Simulation summary

La$_2$Pd$_4$NiSb$_3$ (P-4m2, #115), neutral Ni-on-Sb antisite (5-fold site), 30-atom simulation cell, with respect to the elemental phases by HSE06 (remark: doubtful: it includes the strain energy of another functional's geometry) => ΔE$_f$ 3.20 eV